r²SCAN+SOC predicts that the point defect Nb_i^× in Hf2Nb2C3 (P-1) (pure-element reservoirs, 35-atom supercell) (remark: doubtful: it includes the strain energy of another functional's geometry) has a ΔE_f of 6.55 eV. BLYP gives the point defect La_Zr^× (site 2 of 2) in La4Zr3O12 (R-3) (pure-element reservoirs, 38-atom supercell) (remark: doubtful: it includes the strain energy of another functional's geometry) a ΔE_f of 4.18 eV. r2SCAN predicts that the point defect Se_i^× in ZnInGaSe3Te (P1) (pure-element reservoirs, 35-atom supercell) has a ΔE_f of 1.33 eV. PBEsol predicts that a neutral O vacancy (next to 1 Nb and 1 Sc) in Ba4ScNb3O12 (Im-3m) (40-atom cell, from the pure elements) has a ΔE_f of 6.35 eV. HSE06 gives the point defect V_P^× (site 7 of 8) in ordered In0.5Ga0.5P (R3m) (pure-element reservoirs, 48-atom supercell) (remark: doubtful: it includes the strain energy of another functional's geometry) a ΔE_f of 3.58 eV. PET-MAD-S 1.6 (machine-learned potential) gives the point defect V_Cu^× in Sc3HfCu2 (P4/mmm) (pure-element reservoirs, 24-atom supercell) a ΔE_f of 1.17 eV. PET-MAD-S 1.6 (machine-learned potential) gives a neutral Se-on-S antisite (site 4 of 4) in Cd2SSe (R3m) (48-atom cell, from the pure elements) a ΔE_f of 0.11 eV. TM predicts that the point defect N_i^× in Sb8Te3 (C2/m) (33-atom simulation cell, Sb-rich chemical potentials) (remark: doubtful: it includes the strain energy of another functional's geometry) has a ΔE_f of 2.10 eV. r²SCAN+rVV10 predicts that the point defect H_i^× in Mg6TiO8 (Fm-3m) (pure-element reservoirs, 30-atom supercell) has a ΔE_f of 1.68 eV. PET-OMat-S (machine-learned potential) predicts that the point defect V_Sb^× (site 2 of 5) in Ga2Al4AsSb5 (P3m1) (pure-element reservoirs, 36-atom supercell) has a ΔE_f of 2.98 eV. r2SCAN predicts that the point defect Ni_Au^× (12-fold site) in Ni3Au4 (I4/mmm) (35-atom simulation cell, Ni-rich chemical potentials) has a ΔE_f of 0.39 eV. r2SCAN predicts that the point defect V_As^× in RbK2Cu3As2 (R-3m) (pure-element reservoirs, 32-atom supercell) has a ΔE_f of 3.48 eV. r2SCAN predicts that the point defect V_F^× (3-fold site) in BaSr2ZnF8 (P2/m) (pure-element reservoirs, 36-atom supercell) has a ΔE_f of 5.77 eV. r²SCAN+SOC gives a neutral Te-on-Rh antisite (4-fold site) in Rh2Te (P31m) (27-atom cell, Rh-rich) (remark: doubtful: it includes the strain energy of another functional's geometry) a ΔE_f of 2.55 eV. rev-vdW-DF2 predicts that the point defect V_Ge^× (site 2 of 9) in Sn3Ge9Si2 (P1) (pure-element reservoirs, 28-atom supercell) (remark: doubtful: it includes the strain energy of another functional's geometry) has a ΔE_f of 1.25 eV. HSE06 gives the point defect V_N^× in In4NP3 (Pmm2) (pure-element reservoirs, 32-atom supercell) (remark: doubtful: it includes the strain energy of another functional's geometry) a ΔE_f of 0.74 eV.